extra silver atom in porous organosilicate glass (SiCOH) with a 2:3 methyl-to-Si ratio, charge q = 0, average of all cells by r2SCAN (remark: the glass is a bond-switching model) -> Bader charge of Ag (at the transition state of migration) 0.05 e, net spin moment (at the transition state of migration) 1 μB, distance from Ag to its nearest atom (at the transition state of migration) 2.74 Å, strain energy of the glass (at the transition state of migration) 0.01 eV
amorphous Si4O5N2 with one added Ag atom, total cell charge +2, mean over cells of the lowest-energy site by r2SCAN (remark: a learned potential made the glass; charge or spin leaves the guest in some cells) -> Bader charge of Ag 0.72 e, net spin moment 1 μB
HfC (Fm-3m), Ag on Hf's site by r2SCAN -> Bader charge of Ag 0.51 e, magnetic moment of Ag 0 μB, relaxation volume 0.5 Å³, shortest Ag-C distance 2.39 Å
Ta5N6 (P63/mcm), Ag migration by the interstitial mechanism by r2SCAN -> Bader charge of Ag (at the transition state) 0.47 e, magnetic moment of Ag (at the transition state) 0 μB, relaxation volume (at the transition state) 18.5 Å³, shortest Ag-N distance (at the transition state) 2.02 Å
single Ag atom inserted into an amorphous SiN:H network with 20 at.% H, total cell charge -1, mean over cells of the lowest-energy site by r2SCAN (remark: the glass is a bond-switching model) -> Bader charge of Ag 0.23 e, net spin moment 0.0 μB
TiB2 (#191), added Ag atom, on a B site, having kicked out the B atom by r2SCAN -> Bader charge of Ag -0.87 e, magnetic moment of Ag 0 μB, relaxation volume 25.5 Å³, shortest Ag-B distance 2.00 Å, shortest Ag-Ti distance 2.49 Å
a-SiO2 with one OH per six Si and one extra Ag atom, charge q = +1, average of all cells by r2SCAN (remark: the glass is a bond-switching model) -> Bader charge of Ag (at the transition state of migration) 0.76 e, net spin moment (at the transition state of migration) 0.0 μB, distance from Ag to its nearest atom (at the transition state of migration) 2.24 Å, strain energy of the glass (at the transition state of migration) 0.54 eV
wurtzite ZnO (P63mc), Ag on Zn's site next to Si on Zn's site, charge +1, atom: Ag with 4 O at 2.21 to 2.44 Å, part of the defect by r2SCAN -> Bader charge of Ag (ground state) 0.56 e